We ran DFT-HSE06 on LiAu4 (Immm) and found that its calculated VBM–CBM gap is 0.00 eV. We ran optB88-vdW on L12 Fe3Pt (Pm-3m, cubic) (+3% uniaxial strain along [110]) (remark: doubtful: the cells may differ in a second way, such as a distortion that only some of them made, so their differences needn't come from the stated change) and found that its DOS near EF (about ±0.2 eV) is 1.054 states/eV per atom.